Simulation summary

According to r²SCAN+rVV10, a freestanding HfO$_2$ membrane with (101) faces and 8 cation layers, derived from the polar oIII polymorph (Pca2_1) (c as the polar axis, O exchanged for F on the negative surface and F⁻ adsorbed on the positive surface, 3 of each per 1×2 cell of area 73 Å²) (remark: not checked against measurements) has an avg. cation Bader charge, cation layer no. 1 from positive polar face of 2.64 e, an avg. cation Bader charge, cation layer no. 2 from positive polar face of 2.65 e, an avg. cation Bader charge, cation layer no. 3 from positive polar face of 2.66 e, an avg. cation Bader charge, cation layer no. 4 from positive polar face of 2.66 e, an avg. cation Bader charge, cation layer no. 5 from positive polar face of 2.66 e and an avg. cation Bader charge, cation layer no. 6 from positive polar face of 2.65 e.
At the r²SCAN+rVV10 level, the 180° domain wall on (11-20) in wurtzite Al0.833Sc0.083B0.083N (the armchair inversion boundary, one random arrangement of 240 sites) shows a l$_{av}$(Al), domain interior of 1.890 angstrom, a l$_{av}$(Sc), domain interior of 2.068 angstrom, a l$_{av}$(B), domain interior of 1.659 angstrom, a mean bond length of Al at the wall of 1.887 angstrom, a mean bond length of Sc at the wall of 2.084 angstrom and a mean bond length of B at the wall of 1.621 angstrom.
According to DFT (r2SCAN), P on the N site in β-Si$_3$N$_4$ in P6$_3$/m (at the 6h position with 3 Si nearest neighbours, average bond length 1.74 Å) (remark: this charge state isn't settled) has a nearest-neighbour distance d$_{NN}$ of P (neighbour: Si), charge -4 of 2.13 angstrom and a Δr(P) from the lattice site, q = -4 of 1.97 angstrom.
According to r²SCAN+rVV10, the band of the Si-N stretch of NH2 bonded to Si (mixed with the motion of the slab's own bonds; 3 modes per cell) at the reacting site before the step N-H* + Hf(NEtMe)4 → N-Hf(NEtMe)3* + HNEtMe on α-cristobalite SiO2(101) with 4.9 NH2 per nm² (1.6 nm² cell) (remark: not checked against measurements; one of several forms of this termination) has an IR intensity per cell with the field normal to the surface of 150 km/mol.
According to r²SCAN+rVV10 on rev-vdW-DF2 geometries, Zn (single atom) / free-standing pristine 1L 1H-TaS$_2$ (remark: not checked against measurements; noisy, as this method makes the sheet falsely magnetic) has an activation energy for penetration of the sheet from the site where it lands of 3.47 eV.
According to B2GP-PLYP-D3(BJ)//ωB97X-D3(BJ), the gas-phase dissociative electron attachment e⁻ + Ti(vinyl)Cl3 → Ti(vinyl)Cl2⁻ (rearranged) + Cl (remark: not checked against measurements) has a 0 K thermochemical limit for the reaction of 2.71 eV.
At the B2GP-PLYP-D3(BJ)//ωB97X-D3(BJ) level, the gas-phase ion-pair formation e⁻ + IrCp(NH3) → Ir(NH3)⁺ + Cp⁻ + e⁻ (remark: not checked against measurements) shows a 0 K thermochemical limit for the reaction of 8.74 eV.
According to DFT (PBEsol), the A step (close-packed, with a square microfacet) on the (111) surface of Rh in Fm-3m (unreconstructed, one layer high, from the vicinal (557) surface with terraces 13.1 Å wide) has a relaxation-induced lowering of the step energy E$_{step}$ per repeat unit along the edge of 67 meV, a broken-bond count per step-edge repeat length (terrace contribution subtracted, neighbour cut-off 3.20 Å) of 2, a repeat distance along the step of 2.67 angstrom and a step height of 2.18 angstrom.
At the scalar-relativistic MP2 level, a neutral Ag atom interacting with a neutral Cd atom in vacuum (lowest electronic state found, relative to the separated-atom limit) (remark: not checked against measurements) shows a two-body interaction energy at 0.9 Å separation of 394.2 eV, a two-body interaction energy at 1 Å separation of 254.7 eV, a two-body interaction energy at 1.1 Å separation of 166.6 eV, a two-body interaction energy at 1.2 Å separation of 110.7 eV, a two-body interaction energy at 1.4 Å separation of 47.21 eV and a two-body interaction energy at 1.5 Å separation of 30.25 eV.
At the rev-vdW-DF2 level, the reaction SiHCl2* → SiCl2* + H* on Mo(110) (remark: this method missed its lab check; further bonds break past the saddle) shows an activation energy (E$_a$) relative to the adsorbed reactant state of 0.12 eV.
According to PW6B95-D3(BJ)//ωB97X-D3(BJ), the exchange reaction SiH$_2$I$_2$(g) + Al(CH$_3$)$_3$(g) → SiHI$_2$CH$_3$(g) + AlH(CH$_3$)$_2$(g) (remark: not checked against measurements) has a singlet TS enthalpy relative to isolated reactants (T = 298 K) of 51.6 kJ mol⁻¹.
At the rev-vdW-DF2 level, an ordered monolayer of the carboxylic acid C13H26O2 (R-COOH → RCOO* + ½ H2, R = dodecyl) on adsorbate-free W(110) surface (3.54 molecules/nm², 1 per cell) (remark: this kind of calculation missed its lab check; such tilts were far too large; a carboxylate has bent over, and binds through its carbon too; a packing with broken molecules is lower, so the layer may not last) shows a cant angle of the chains from the surface normal of 53 °.
According to DD-RSH-CAM, interstitial Co in InAl7N8 in Cm (an ordered alloy) (remark: a lower state may be missing; a further charge may be stable; this method missed its lab check) has a most positive thermodynamically stable charge state of 2 e and a lowest thermodynamically stable charge state of 0.00 e.
At the r²SCAN+rVV10 level, scandium-doped wurtzite AlN (50% of cation sites) ((0001) epitaxial film, +2% biaxial strain, alloy modeled by one Al$_{24}$Sc$_{24}$N$_{48}$ SQS) (remark: this method missed its lab check) shows a high-frequency dielectric constant perpendicular to the c axis of 5.45 and a high-frequency relative permittivity ε$_∞$ along c of 6.00.
At the HSE06 ΔSCF on r²SCAN+rVV10 geometries level, a Mg atom (bonded to 2 C, and to 2 O of the surface) of intact adsorbed MgCp2 on clean surface of InGaZnO$_4$ in the amorphous phase (0.86 nm⁻² coverage) (remark: not checked against measurements; one small patch, and a learned potential made the glass; partly dissociated, with a bond stretched by over 18%; at best metastable, as a reacted form is lower) shows a core-level Mg 2p3/2 binding-energy shift (relative to Mg bonded to 10 C in gaseous MgCp2) of -0.36 eV.
According to ωB97X-D3(BJ), the TS for the gas-phase reaction of HfI$_4$ with Si(CH$_3$)(OSiH$_3$)$_3$ to give Hf(CH$_3$)I$_3$ and SiI(OSiH$_3$)$_3$ (singlet path; second reactant: a molecular model of a methyl; surface modeled: a low-k organosilicate) (remark: another of the model's groups binds in the highest saddle, which may lie too low) has a Si-I distance (forming bond) of 2.47 angstrom and a MBO of the forming Si–I bond of 0.91.
At the ωB97X-D3(BJ) level, gaseous CF3⁺ (singlet, cation of: trifluoromethyl radical) shows a distance from central C to ligand F of 1.235 angstrom and an angle subtended at C by two F atoms of 120 °.
At the rev-vdW-DF2 level, Zn adatom on Ru(0001) precovered with 11.8 O atoms per nm² (cell cross-section 1.02 nm^2) (remark: this method missed its lab check on clean surfaces) shows a ΔE$_{ads}$ (negative for stable adsorption) of -0.69 eV and a change in E$_{ads}$ with respect to the pristine surface (positive = less strongly bound) of 0.95 eV.
At the ωB97M-V/SMD//B3LYP-D4 level, the fourth transition state in the aqueous cleavage of the B-N bond of B(NH2)(OH)-NHB(NH2)2 (a cluster model of boron nitride) by acid hydrolysis with H3O⁺ (3 further explicit waters, etchant at 1 mol/L, associative path; at this point: B-N breaks) shows a Wiberg bond index of the B–N bond to the leaving group of 0.18, an IAO atomic charge at the B centre of 0.92 e and a leaving-nitrogen IAO charge of -0.80 e.
At the DFT (LDA) level, an antiparallel bilayer of WS2 on MoS2 sliding from AbA BaB to AbA CbC stacking (stacking listed bottom to top, anions in uppercase, layers strained to a common in-plane lattice constant) (remark: not checked against measurements; the LDA lacks long-range dispersion) shows an interlayer binding energy per unit area in the AbA BaB configuration of 12.91 meV/Å^2.
According to transition-state theory on optB88-vdW//r²SCAN+rVV10, the reaction O-H* + RuO4 → O* and (RuO4·H)* on TiN(111) with a full monolayer of O at the next-layer N lattice sites and 1/3 ML H bonded to O (0.93 nm² supercell, gas pressure 10 Pa) (remark: r2SCAN+rVV10 missed its lab check on sticking probabilities) has a log10 of the backward rate constant (s⁻¹) at 250 °C of 4.3 and a log10 of the reactive sticking coefficient at 250 °C of 0.0.
At the ωB97M(2)//PBE0-D3(BJ) level, the gas-phase reaction SnCl3(NHEt) → SnHCl3 + HN=CHMe (remark: not checked against measurements) shows an enthalpy of activation at 298 K (one step) of 230.7 kJ mol⁻¹.
According to transition-state theory on rev-vdW-DF2//r²SCAN+rVV10, pentakis(dimethylamido)tantalum adsorbed on Cu(111) (clean surface) (0.88 nm² supercell, gas pressure 10 Pa) (remark: this method missed its lab check on desorption; crowded by its periodic images) has a log10 of the equilibrium fractional coverage by the intact molecule at 250 °C, ignoring reactions of -4.5.
At the transition-state theory on optB88-vdW//r²SCAN+rVV10 level, the reaction [C5H7O2]* + Ru(tmm)(CO)3 → [C5H7O2]Ru(tmm)(CO)2* + CO (Ru(tmm)(CO)3 = tricarbonyl(trimethylenemethane)ruthenium) at a full inhibitor layer of acetylacetone (enol) (bound by Hacac + OH* → C5H7O2* + H2O; 2.8 per nm²), less one molecule per cell, on wz-CoO(0001) with 5.7 bridging OH nm⁻², as a model of the native oxide on cobalt (1.40 nm² supercell, gas pressure 10 Pa) (remark: not checked against measurements; a higher saddle may lie on the way; other bonds change too; this method nearly closes the oxide's gap; with estimated vibrations) shows a log10 of the net rate per site in s⁻¹ at 150 °C, ignoring competing reactions of -22.8, a log10 of the net rate per site in s⁻¹ at 250 °C, ignoring competing reactions of -18.6 and a log10 of the net rate per site in s⁻¹ at 350 °C, ignoring competing reactions of -15.8.
According to hybrid DFT (HSE06), an O interstitial in trigonal Te (remark: a further charge may be stable; a lower state may be missing; this method missed its lab check) has an only thermodynamically stable charge state of 0.00 e.
At the PBEsol ΔSCF on r²SCAN+rVV10 geometries level, a Cl atom (bonded to Ge of the surface) of the adsorbed product of the step HfCl4 → HfCl3* + Cl* on p(2×2) asymmetric-dimer reconstruction of clean Ge(100) (0.78 nm⁻² coverage) (remark: not checked against measurements; the product may have lower forms) shows a Cl 2p3/2 binding energy shift relative to Cl bonded to Hf in gas-phase HfCl$_4$ of -3.22 eV.
According to r²SCAN + T-matrix and Boltzmann transport, In on the Zn site in wurtzite ZnO in P6$_3$mc (defect charge +1, concentration 1e20 cm⁻³, carrier-phonon scattering not included) (remark: this method missed its lab check on dopants that give free carriers; the defect's scattering is probably a little low) has a 300 K lattice thermal conductivity k$_{⊥c}$ of 35.7 W/(m K) and a κ$_L$ ∥ c at 300 K of 38.1 W/(m K).
According to r²SCAN-D4//ωB97X-D3(BJ), the gas-phase dipolar dissociation e⁻ + W(PH$_3$) → PH$_3$⁺ + W⁻ + e⁻ (remark: not checked against measurements; includes a large, rough spin-orbit shift; a ground state's spin is unsure; the neutral has a lower form) has a 0 K thermochemical limit for the reaction of 9.55 eV.
According to rev-vdW-DF2, the reaction Rh(cyclo[CCHCHCHCH])* → Rh* + cyclo[CCHCHCHCH]* on Si-terminated MnP-type RhSi(011) (axes b < a < c) (remark: this method puts whole depositions too far uphill) has a ΔE$_r$ (each adsorbed species calculated separately) of 1.17 eV.
At the ωB97M-V//ωB97X-D3(BJ) level, the gas-phase dissociation In(C5Me5)Me⁺ → In(C5Me5)⁺ + CH3 (remark: not checked against measurements) shows an E$_{diss}$ at 0 K of 1.84 eV.
According to RPBE on r²SCAN+rVV10 geometries, isolated Re atom on defective free-standing ML 1H-WS$_2$ (one V_S, upper S sublayer) (remark: not checked against measurements; from below, a trap on the path costs more to leave) has an energy barrier for penetration through the sheet from above, measured from the landing site of 4.03 eV and a bottom-to-top penetration barrier (E$_b$) from the as-landed adsorbed state of 1.82 eV.
According to DFT (r2SCAN), an O atom (of a hydroxyl; neighbours Ga at 1.91 Å (which has 4 O), Ga at 1.97 Å (5 O); H at 0.999 Å; 1.0 Å from the defect) at interstitial H (charge +1; as a hydroxyl; nearest metals Ga at 2.3 Å, Ga at 2.4 Å, Ga at 2.5 Å, In at 3.1 Å and In at 3.2 Å) in amorphous indium gallium oxide with an atomic In:Ga ratio of 1:5 (remark: such values missed their lab check; a learned potential made the glass) has a ¹⁷O quadrupolar coupling constant C_Q of 4.92 MHz and an asymmetry parameter η of the electric field gradient tensor of 0.78.